Calculated properties

crystal, space group, case, functional, remark, minimum hydrogen–boron separation r_min [Å], minimum hydrogen–phosphorus separation r_min [Å], H–P distance to the 2nd nearest P atom [Å], H–B distance to the 2nd nearest B atom [Å], d(H–B) for the 3rd nearest B atom [Å]
zinc-blende BP, F-43m, "interstitial H, charge +1", r2SCAN meta-GGA, its structure depends on the supercell's size, 1.29, 1.47, 2.20, 2.47, 2.49